{"formula": "AlB2-type MgB2", "sg": "P6/mmm", "case": "(10-12) surface plane", "xc": "r2SCAN", "surface energy [J/m²]": 2.09}
{"formula": "Sc3CO2", "sg": "Immm", "case": "(001) surface plane", "xc": "r2SCAN", "surface energy [J/m²]": 1.70}